Simulation summary

According to vdW-DF2, a (101̄0)-oriented KFeMo₂O₈ surface [P3̄m1, trigonal] (film 9.8 angstroms in thickness) (remark: doubtful) has an electron affinity of 5.18 eV.
According to vdW-DF-cx, a (110)-oriented HfTiSe₄ surface [Imma, orthorhombic] (film 5.2 angstroms in thickness) has an electron affinity of 4.75 eV.